Simulation summary

Q: What does r2SCAN+DMFT at 600 K with a fixed double counting, paramagnetic, with an assumed rate for phonons give for GaFe3Si2 (P-3m1) (double counting: fixed, bands: r2scan, kelvin: 600) (remark: with mostly assumed scattering)?
A: The resistivity at 600 K by DMFT is 31.1 μΩ cm and the paramagnet's Seebeck coefficient at 600 K by DMFT is -30 μV/K.

Q: What does r2SCAN+DMFT at 600 K with a fixed double counting, paramagnetic, with an assumed rate for phonons give for Ni5Mn3 (Cmmm)?
A: The resistivity at 600 K by DMFT is 111 μΩ cm and the Seebeck coefficient at 600 K by DMFT is 20.2 μV/K.

Task: estimate the PBEsol+DMFT at 600 K, paramagnetic, with an assumed rate for phonons result for Mn2La2RbO7 (I4/mmm).
Answer: resistivity at 600 K by DMFT 786 μΩ cm and Seebeck coefficient at 600 K by DMFT -14.5 μV/K

Q: What does r2SCAN+DMFT at 600 K with a fixed double counting, paramagnetic, with an assumed rate for phonons give for Co4N (Pm-3m)?
A: The resistivity at 600 K by DMFT is 60 μΩ cm and the Seebeck coefficient at 600 K by DMFT is -6.4 μV/K.

Q: What does r2SCAN+DMFT at 600 K with a fixed double counting, paramagnetic, with an assumed rate for phonons give for Co4Mn3Si (R-3m) (double counting: fixed, bands: r2scan, kelvin: 600)?
A: The resistivity at 600 K by DMFT is 183 μΩ cm and the Seebeck coefficient at 600 K by DMFT is 10.6 μV/K.